r2SCAN molecular dynamics predicts that one impact of a neutral 6.8 eV Xe atom on bare Pt(111) surface (incident at 45° from the normal, on a line that passes 1.59 Å from Pt at the top and 1.69 Å from Pt at the top, slab at 0 K) (remark: one trajectory, not a mean) has a peak depth of the impinging Xe relative to the slab's highest atom (negative on the vacuum side) of -1.82 angstrom, a projectile–Pt distance of closest approach of 2.24 angstrom and a maximum recoil energy of any Pt target atom of 1.06 eV.